HfTa2Mn3 (space group I4/mmm, no. 139), I4/mmm ordering, 56% unlike pairs by PBEsol => ΔHf -0.2 eV per atom
Ir2TiGa (space group Fm-3m, no. 225) by RPA@r2SCAN (remark: doubtful: it includes the strain energy of another functional's geometry) => ΔHf -0.7 eV per atom
PdSn3Bi3 (space group I4mm, no. 107) by HSE06 => ΔHf 0.0 eV per atom
KLaZr2O6 (space group Amm2) by SCAN => ΔHf -3.6 eV per atom
Bi2CN2O2 (space group P63/mmc) by PBEsol => ΔHf -0.5 eV per atom
iridium(IV) selenide (space group P4_2/mnm, no. 136) by LDA => ΔHf -0.1 eV per atom
Sc2Zn5Hg (space group Amm2, no. 38) by MACE-MPA-0 (machine-learned potential) => ΔHf -0.3 eV per atom
NbPtIn (space group P-62m, no. 189) by LDA (remark: doubtful: it includes the strain energy of another functional's geometry) => ΔHf -0.3 eV per atom
MnFe4Co2Pd (space group P4/mmm, no. 123) by MACE-MPA-0 (machine-learned potential) => ΔHf 0.1 eV per atom
Hf3Co3Cu4 (space group P3m1, no. 156) by optPBE-vdW (remark: doubtful: it includes the strain energy of another functional's geometry) => ΔHf 0.3 eV per atom
MgAu5Zn2 (space group I4/mmm) by vdW-DF3-opt2 => ΔHf -0.3 eV per atom
SrMgAl4 (space group P6/mmm, no. 191) by PBEsol => ΔHf -0.1 eV per atom
MgCrRh2 (space group P4/mmm) by PBEsol => ΔHf -0.2 eV per atom
Al5N3As2 (space group I4/mmm) by r2SCAN+D4 (remark: doubtful: it includes the strain energy of another functional's geometry) => ΔHf -0.4 eV per atom
InGa3As3Bi (space group R3m, no. 160) by r2SCAN-L (remark: doubtful: it includes the strain energy of another functional's geometry) => ΔHf -0.2 eV per atom
iron diboride (space group P6/mmm, no. 191) by PBEsol => ΔHf -0.1 eV per atom
Ta6MoW4Ir (space group Imm2, no. 44) by HSE06 => ΔHf -0.3 eV per atom
Hf4Fe3Co (space group Pmmm, no. 47) by PBEsol => ΔHf -0.4 eV per atom
Ga5Al3TeSe7 (space group P3m1, no. 156) by SCAN (remark: doubtful: it includes the strain energy of another functional's geometry) => ΔHf -0.7 eV per atom
Ti2SiMoC4 (space group P3m1, no. 156) by HSE06 => ΔHf 0.0 eV per atom
copper silicofluoride (space group P-1, no. 2) by SevenNet-l3i5 (machine-learned potential) => ΔHf -2.5 eV per atom
Mo4Cr3WMn4Mg4 (space group P-43m, no. 215) by AM05 (remark: doubtful: it includes the strain energy of another functional's geometry) => ΔHf 0.4 eV per atom
Cu3Ag6In2 (space group C2/m) by MS1 (remark: doubtful: it includes the strain energy of another functional's geometry) => ΔHf 0.0 eV per atom
V5W3 (space group P4/mmm, no. 123) by PET-OMAD-S (machine-learned potential) => ΔHf -0.1 eV per atom